r2SCAN-L predicts that W$_2$SSe$_3$ (P3m1, No. 156) (remark: doubtful: it includes the strain energy of another functional's geometry) has a total energy with respect to the Imm2-ordered phase of 4.603 meV per atom.
MS-B86bl predicts that ZrTiAs2Se2 (C2/c) (remark: doubtful: it includes the strain energy of another functional's geometry) has a total energy with respect to the Imm2-ordered phase of 4.070 meV per atom.